DFT results

hydroxylated rutile SnO2(110), 4.7 OH_t and 4.7 OH_b per nm², C atom (in C2F3O2; bonded to 3 F and C) of the adsorbed product of the step OH* + CF3COOH → O2CCF3* + H2O, adsorbate coverage of 0.78 per nm²; r2SCAN ΔSCF on r2SCAN+rVV10 geometries (remark: its lab check passed, but had no case like this; the product may have lower forms); C 1s core ionization energy (relative to the vacuum level of the surface with no adsorbate, calibrated using one experimental peak) 297.25 eV
amorphous phase of In-Ga-Zn-O with 3:2:1 cation stoichiometry, In atom (bonded to 6 O; 2.62 Å from the defect) at interstitial H (charge -1; as H on metal; nearest metals In at 1.8 Å, Ga at 1.9 Å, Ga at 2.3 Å, In at 2.6 Å and Ga at 3.7 Å); LAK on r2SCAN geometries (remark: such values missed their lab check, which had only other elements; a learned potential made the glass; usually not the lowest form at this charge; includes a lasting rearrangement of the glass); nuclear quadrupole interaction constant C_Q(¹¹⁵In) -77 MHz
bare Ni(111), ordered monolayer of the phosphonic acid C18H39O3P (R-PO(OH)2 → RPO3* + H2, R = octadecyl), 3.85 molecules per nm², 1 per cell; optB88-vdW on rev-vdW-DF2 geometries (remark: not checked against measurements); ΔE_rxn per molecule (vs uncoated surface + gas, negative if favourable) -2.55 eV
amorphous indium zinc oxide with an atomic In:Zn ratio of 1:1, In atom (bonded to 6 O; 2.72 Å from the defect) at an O vacancy holding two H (charge +2; as one H on metal and a hydroxyl; the missing O was bonded to 3 In and 1 Zn; nearest metals Zn at 1.8 Å, In at 2.2 Å, In at 2.3 Å, In at 2.8 Å and In at 3.0 Å); HSE06 on r2SCAN geometries (remark: such values missed their lab check, which had only other elements; a learned potential made the glass); nuclear quadrupole interaction constant C_Q(¹¹⁵In) -180 MHz
reaction AlH3(N(CH3)3)* → AlH3* + N(CH3)3* on Al-terminated RuAl(100) precovered with 2.5 Me-amd per nm², 1.61 nm² cell, Me-amd: N,N'-dimethylacetamidinate; RPBE//rev-vdW-DF2 (remark: any barrier to entering the layer is left out; only an estimate, as no saddle converged; the top lies below the separated reactants or products); E_TS − E(gas-phase reactant) 0.07 eV
t-HfO2:Sc (P42/nmc) with 12.5% Sc on the cation sublattice and 3.12% charge-compensating V_O on the O sublattice, on a (111) polar-phase template at +2% epitaxial strain, in its own energetically favored orientation, one Hf28Sc4O62 quasirandom configuration; r2SCAN+rVV10 (remark: the tetragonal cell is distorted, and is tetragonal only on average); d_mean(Sc), bond length 2.138 angstrom
amorphous In-Zn oxide (In:Zn = 5:1), O atom (bonded to 3 In; 3.69 Å from the defect) at an O vacancy holding one H (charge -1; as H on metal; the missing O was bonded to 4 In; nearest metals In at 1.9 Å, In at 2.0 Å, In at 2.3 Å, In at 2.9 Å and Zn at 3.7 Å); LAK on r2SCAN geometries (remark: such values missed their lab check; a learned potential made the glass; it may ionize in a larger cell; metals trap two of the electrons, and in HSE06 such forms are almost never as stable as charge +1); ¹⁷O C_Q 4.23 MHz
fluorine-on-oxygen substitutional defect in amorphous indium-gallium-zinc oxide (In:Ga:Zn molar ratio of 1:1:2), O site, pre-substitution d(O–In) = 2.04 Å, d(O–Zn) = 2.07 and 2.10 Å, d(O–In) = 2.17 Å, E_F at E_c, μ taken as ½E(F2) and ½E(O2); HSE06 hybrid DFT (remark: a learned potential made the glass; not checked against measurements; one site in one model); E_form, charge state +1 -1.23 eV
α-cristobalite SiO2(101) with a single-silanol density of 4.9 nm⁻², band of the bend of OH bonded to Hf (mixed with the torsion of OH bonded to Si; one mode per cell) at the reacting site after the step Hf-O-H* + AlMe3 → Hf-O-AlMe2* + CH4 (earlier: HfCl4 binds at O-H and loses Cl as HCl, then H2O replaces the grafted group's Cl with OH, releasing HCl (three times)), slab model with a cell area of 1.6 nm²; DFT (PBEsol) (remark: not checked against measurements; the product may have lower forms; less sure, as it couples to atoms that were held); IR intensity per cell with the field normal to the surface 6.2 km/mol
the gas-phase protolysis Ir(CH3O)2F4 + CH3OH → Ir(CH3O)3F3 + HF; ωB97M-V//ωB97X-D3(BJ) (remark: this method missed its lab check on transition metals' reaction enthalpies; strong spin-orbit coupling is left out); enthalpy change from reactants to products at 298 K -27.0 kJ/mol; Gibbs free energy change for the reaction at 100 °C and 1 bar -19.4 kJ/mol; Gibbs free energy change for the reaction at 200 °C and 1 bar -16.9 kJ/mol; Gibbs free energy change for the reaction at 300 °C and 1 bar -14.4 kJ/mol; Gibbs free energy change for the reaction at 400 °C and 1 bar -11.9 kJ/mol
ferroelectric o-phase (Pca21) ZrO2 (111) layer between two grounded Ru (0001) contacts, 6 cation planes thick, hcp Ru strained to fit the film, abrupt single-domain model, polarization counted from cubic fluorite, with 1/2 F added for each outermost cation at its top interface, polarized away from the top interface, planes counted from the interface that the polarization points away from; r2SCAN+rVV10 (remark: not checked against measurements); N(E_F) in cation plane 1 0.025 per eV per cation; N(E_F) in cation plane 2 0.0012 per eV per cation; N(E_F) in cation plane 3 0.00012 per eV per cation; N(E_F) in cation plane 4 0.00031 per eV per cation; N(E_F) in cation plane 5 0.0055 per eV per cation; N(E_F) in cation plane 6 0.11 per eV per cation
CH3CH2I* → CH3CHI* + H* on ethylbenzene-precovered Ru(0001) (1.3 molecules/nm²), 1.59 nm² cell, PhEt: ethylbenzene; harmonic transition-state theory on optB88-vdW//rev-vdW-DF2 (remark: the same calculation in rev-vdW-DF2 missed its lab check on clean surfaces' barriers; further bonds break past the saddle); log10 of the forward rate coefficient in s⁻¹ at 200 °C -0.2; log10 of the forward rate coefficient in s⁻¹ at 300 °C 2.1; log10 of the forward rate coefficient in s⁻¹ at 400 °C 3.7
cubic MgO [Fm-3m, no. 225], N-Na pair (N_O–Na_Mg), energetically preferred configuration in each charge state; DD-r2SCAN (remark: not checked against measurements); relaxation volume at charge -1, Fermi level at the top of the valence band 8.3 Å3; defect relaxation volume in charge state -1 at E_F = E_CBM -2.0 Å3
reaction Co(acac)2* → Co(acac)* + acac* on Si-terminated CoSi2(111) precovered with 2.7 acac per nm², 1.49 nm² cell, acac: acetylacetonate; optB88-vdW//rev-vdW-DF2 (remark: the same calculation in rev-vdW-DF2 missed its lab check on clean surfaces' barriers; the barrier may be far too high, as the path may not begin at the reactant's lowest pose; the layer rearranges into a higher form than its reference, and a lower one may exist; the search may have missed a lower arrangement of the layer; it binds differently on the clean surface); difference in gas-referenced transition-state energy between the covered and clean surfaces (covered − clean) 1.89 eV
cubic AlOs [Pm-3m, no. 221], free-standing (110) slab, 1.48 nm thick,, 7-layer slab; r2SCAN meta-GGA; g(E_F), electronic density of states per atom at the Fermi level 0.756 states/(eV atom)
V_O with added S near the a-Al2O3/a-InGaZnO4 interface, z = 5.1 Å into amorphous Al2O3, with z = 0 at interface 1; HISS (remark: one site in one model; shallow levels aren't counted; the passivant doesn't stay bonded at the defect; the defect moves or rebonds away from this site; includes a wider rearrangement of the stack; a more oxidized form may be more stable); q(E_F = E_VBM), a-InGaZnO4 6 e